Calculations on a free-standing (101) slab of tetragonal (P42/nmc) ZrO₂ with 6 cation layers (bare surfaces, (hkl) referred to 3.6 × 3.6 × 5.2 Å, 1 Ce-for-Zr substitution per 45 Å² cell, dopants in the outermost cation layer) with PBEsol on r²SCAN+rVV10 geometries (remark: the same calculation in r2SCAN+rVV10 missed its lab check) yield a Ce segregation energy relative to the film centre, negative when favourable of -0.941 eV per Ce.